First-principles data

According to rev-vdW-DF2, Al(C2H5)3 adsorbed on Al-terminated θ-CuAl2(001) precovered with 21.9 Cu per nm² (1.46 nm² cell) (remark: this method missed its lab check on clean surfaces; the surface itself rearranges; the layer rearranges into a lower form than its reference; an adsorbed state may be short-lived; the layer has a lower arrangement that the search missed; the layer is metastable) has an E_ads (negative if bound) of -1.88 eV and a change in adsorption energy relative to the clean surface (positive = weaker binding) of -0.65 eV.
According to transition-state theory on r2SCAN+rVV10, the reaction [C4H8O]H* + HfCl4 → [C4H8O]HfCl3* + HCl at a full inhibitor layer of butanal (bound by butanal + H* → C4H9O*; 3.0 per nm²) on hydroxylated m-ZrO2(-111) surface (4.5 bridging OH/nm²) (at a gas pressure of 10 Pa, in a 1.33 nm² simulation cell) (remark: not checked against measurements; an unconfirmed saddle; with estimated vibrations) has an activation energy for reaction out of the adsorbed state from the Arrhenius equation at 250 °C of 0.29 eV, a base-10 logarithm of the Arrhenius A factor for reaction from the adsorbed precursor state in s⁻¹ at 250 °C of 13.1, a log k (base 10, k in s⁻¹) for the surface reaction from the adsorbed state at 250 °C of 10.3 and a log10 of the fraction of impinging molecules that react at 250 °C of 0.0.
At the r2SCAN+rVV10 on rescaled rev-vdW-DF2 geometries level, O in place of one Si atom in the top plane of the Si-terminated MnP-type RhSi(011) surface (shortest axis b, longest axis c, oxygen relaxes out of the lattice site) (remark: the same calculation in rev-vdW-DF2 missed its lab check on pure metals) shows an E_f(O_Si) referenced to H2O(g) − H2(g) and solid Si of 2.33 eV and a segregation energy E_seg with respect to the same type of site at a depth of 4.2 Å (negative if this site is favoured) of -1.62 eV.
According to DFT-LDA, wurtzite AlN with 8.33% Hf on the cation sublattice and 8.33% C on the anion sublattice (unstressed, one Al44Hf4C4N44 SQS, +P to −P along the lowest unconstrained path located, 48 f.u. switched) (remark: not checked against measurements) has a barrier height for polarization switching of 86.5 meV per formula unit.
At the ωB97M-V/SMD//B3LYP-D4 level, the breaking of the Si-O bond in a cluster model of SiO2, Si(OH)F2-OSi(OH)3, by HF with H3O⁺ participation in the aqueous phase (3 additional explicit water molecules, 1 M preassociated etchant, associative pathway) (remark: this method missed its lab check) shows a gas-phase electronic contribution to the activation free energy at 25 °C of -32.6 kJ/mol, a continuum solvation contribution to the Gibbs energy of activation at 25 °C of -5.6 kJ/mol, a ΔZPVE term in ΔG‡ (25 °C) of 17.7 kJ/mol, a thermal enthalpy contribution to the Gibbs free energy of activation at 25 °C of -0.8 kJ/mol and an activation entropy term −TΔS‡ at 25 °C of 57.9 kJ/mol.
At the scalar-relativistic ωB97M-V level, the isolated neutral He–S diatomic system (lowest state found, head-on (180° c.m. scattering), c.m. energies) (remark: not checked against measurements) shows a r_min(E = 1 eV) of 1.834 Å, a r_min(E = 3 eV) of 1.187 Å, a r_min(E = 10 eV) of 0.926 Å, a r_min(E = 30 eV) of 0.729 Å, a r_min(E = 100 eV) of 0.523 Å and a r_min(E = 300 eV) of 0.3394 Å.
At the r2SCAN+rVV10 level, the reaction Si-CH3 + HCl → Si-Cl + CH4 of one molecule with one Si-CH3 bond in porous organosilicate glass (SiCOH) with two methyl groups to three Si (modelled as Si27C18O45H54) (at one 1.84 Å bond picked for a low transition state, with the attacked Si bonded to O at 1.61, O at 1.63, O at 1.63 and C at 1.84 Å, and the leaving C to 3 H and 1 Si at angles of 111°, 111° and 112° to the bond) (remark: the glass is a bond-switching model) shows a calculated zone-centre energy gap of the cell prior to the molecule's arrival of 6.22 eV, a calculated Γ-point band gap of the supercell in the pre-reaction complex of 6.20 eV, a calculated band gap E_g at Γ for the transition structure of 5.00 eV and a calculated Γ-point band gap of the product supercell of 6.24 eV.
At the scalar-relativistic r2SCAN level, the isolated neutral Co–As diatomic system (lowest state found, head-on (180° c.m. scattering), c.m. energies) (remark: not checked against measurements; r2SCAN's free Co atom has a configuration that isn't the lowest in CCSD(T)) shows a r_min(E = 1 eV) of 1.670 Å, a r_min(E = 3 eV) of 1.591 Å, a r_min(E = 10 eV) of 1.429 Å, a r_min(E = 30 eV) of 1.232 Å and a r_min(E = 100 eV) of 0.995 Å.
At the r2SCAN+rVV10//rev-vdW-DF2 level, splitting of chemisorbed SiHF2 into adsorbed SiF2 and a hydrogen adatom on Si-terminated CoSi2(111) (remark: the same calculation in rev-vdW-DF2 missed its lab check) shows an activation energy from the adsorbed reactant of 0.20 eV.
According to HSE06 (relaxed in HSE06), self-localized holes in the peroxide configuration (q = +2) in an amorphous In-Ga-O network with 2 In to every 1 Ga (remark: a learned potential made the glass; not checked against measurements, and a related check on crystals missed) has a standard deviation over sites at the top of the valence band of the effective correlation energy U of 0.18 eV.
At the ωB97M-V//ωB97X-D3(BJ) level, gaseous WSCl3⁻ (anion of: trichlorosulfidotungsten) shows a ground-state 2S + 1 value of 3.
At the r2SCAN+rVV10 level, a Hf atom (bonded to 4 Cl, and to 2 O of the surface) of intact adsorbed HfCl4 on Si(100)-(2×1) with every dimer capped by one OH and one H, the OH groups aligned on one side of the row (surface concentration Γ = 0.85 nm⁻²) shows a smallest bonded Hf–Cl distance of 2.33 Å, a distance from Hf to its farthest bonded Cl neighbor of 2.41 Å, a shortest Hf–O bond length to the surface of 2.37 Å, a maximum bond length r_max(Hf–O_surf) of 2.38 Å and a height above the topmost non-hydrogen atom of the adsorbate-free surface of 1.6 Å.
According to rev-vdW-DF2, the reaction Mo(CH2CHCH2)Cp(CO)2(g) + 9 O2(g) → Mo(s) + 10 CO2(g) + 5 H2(g) (remark: this method missed its lab check, putting depositions too far uphill) has a ΔE_elec of reaction of -36.32 eV, a ΔG_rxn (200 °C, each gas at 1 bar) of -39.47 eV, a ΔG_rxn (300 °C, each gas at 1 bar) of -40.00 eV and a ΔG_rxn (400 °C, each gas at 1 bar) of -40.55 eV.
According to ωB97M-V//ωB97X-D3(BJ), gaseous Re(OH)4 (name: tetrahydroxorhenium) (remark: a ground state's spin is unsure) has a Re 5d character of the excess-electron orbital in the relaxed anion of 71 %, an O 2p character of the excess-electron orbital in the relaxed anion of 26 % and a r.m.s. radius of the attached electron's orbital in the geometry-optimised anion of 1.4 Å.
At the RPBE + Boltzmann transport with electron-phonon scattering level, L12 scandium trialuminide (space group Pm-3m, no. 221) (remark: the same calculation in r2SCAN missed its lab check) shows an electron-phonon resistivity ρ_e-ph at T = 295 K of 7.24 μΩ·cm and an electron mean free path λ at 295 K, from the ρλ product and the phonon-limited resistivity of 18.4 nm.
At the r2SCAN on r2SCAN+rVV10 geometries level, a missing O atom at the (010) 180° domain wall of ferroelectric orthorhombic Hf0.5Zr0.5O2 (space group Pca2₁) (Pbca-type DW (tetragonal-mode reversal, no polar-layer shift), alternating (001) cation planes, charge state +1, 3-coordinate O site at (0.25, 0.75, 0.25) of the nonpolar parent, 53 Å² of DW per defect, DW migration with O crossing the cation plane) (remark: not checked against measurements; uncorrected for its images' field, which can attract the wall) shows an E_a for the wall step through the defect, easier direction of 0.774 eV, an activation energy of the single wall step that crosses the defect, taken in the harder direction of 0.884 eV, an overall activation energy for the domain wall to cross the defect, easier direction of 0.926 eV and an overall energy barrier for the domain wall to pass the defect, harder direction of 0.926 eV.